Calculated properties

Crystal & Case & Functional & Result \\
\hline
interstitial H in the Ir(111) subsurface & 1.7 H atoms/nm², most stable site 2.15 to 4.3 Å deep & rev-vdW-DF2 & vertical position of H above the clean surface's outermost atoms -3.50 Å; nearest H–Ir separation 1.86 Å; Bader net atomic charge Q(H) -0.01 e \\
the transition state for diffusion of H into the Si-terminated IrSi(011) surface & axes b < a < c, the most weakly bound atom of an adsorbed layer of 10.2 H atoms/nm² (8 per cell), with the others left on the surface, between its most stable site on the surface and that up to 2.15 Å deep & rev-vdW-DF2 & vertical position of H above the clean surface's outermost atoms -0.62 Å; nearest H–Si separation 1.70 Å; nearest H–Ir separation 1.73 Å; distance from H to its nearest H neighbor in the adlayer 2.37 Å; Bader net atomic charge Q(H) -0.36 e \\